Computed values

Task: estimate the DD-PBE0 on HSE06 geometries result for a W_{Hf}-Va_{Hf} pair in monoclinic hafnium(IV) oxide (charge -1, spin 1/2, about C1 symmetry, nucleus: W with 7 O at 1.75 to 2.30 Å, part of the defect, 3.67 Å from the atom with the most spin) (remark: transition-metal guests' couplings missed their lab check; this charge is never the stable one; the PAW potential made test molecules' isotropic parts too large; the isotropic part lacks core polarization).
Answer: ¹⁸³W isotropic hyperfine coupling constant -0.51 MHz